In₂NP (112̄0) surface (P3m1, #156), d_slab = 9.7 Å by DFT (LDA) => ionisation energy 5.30 eV
GaAl4P5 (I-4m2), (100) surface, 7.8 Å film by revPBE+D3(BJ) => ionisation energy 5.63 eV
ZnTiAs₂S₈ (C2, #5), two-dimensional crystal, 2 layers thick by DFT (LDA) => ionisation energy 6.07 eV
rutile germanium dioxide (001) surface, d_slab = 5.8 Å by DFT (PBE) => ionisation energy 8.11 eV